First-principles data

Calculations on a Ge atom occupying an As lattice site (site 4 of 5) in Al<sub>7</sub>P<sub>2</sub>As<sub>5</sub> (R3m) (1 of 15 replaced) with r2SCAN+rVV10 (remark: doubtful: it includes the strain energy of another functional's geometry) yield a ΔE<sub>sub</sub> of 2.22 eV.
With DFT (PBEsol), we obtain for a (110) thin film of lithium tetrafluoroaluminate (≈9 Å thick, F → Cl substitution at the outermost F sites) an ionisation energy of 8.15 eV.
Calculations on an ultrathin sheet of ZrSeTe (P3m1) (1L) with PET-MAD-S 1.6 (machine-learned potential) (remark: doubtful: it includes the strain energy of another functional's geometry) yield an E<sub>form</sub> of -1.30 eV per atom.
Experiment gives GaAs (cubic, F-43m) a band gap of 1.42 eV (direct). Calculations on gallium arsenide (R-3m) with PBEsol+D3 (remark: doubtful: the gap is so narrow that the bands may be crossed or inverted) yield a calculated lowest direct band-gap energy E<sub>dir</sub> of 0.329 eV.